Computed values

Compound & Symmetry & System & Theory & Result & measured \\
\hline
NbMoS$_{4}$ & No. 187 & neutral point defect V$_{\mathrm{Mo}}$, periodic cell with 24 atoms & PBE+D3(BJ) & D(E) averaged from about 0.4 eV below to about 0.4 eV above E$_{F}$ 0.715 states/eV per atom & - \\
stishovite (silicon dioxide) & - & (001)-oriented surface, 5.4 Å thick & HSE06@PBE & electron affinity χ 3.24 eV & SiO2 (phase not stated): electron affinity 0.9 eV \\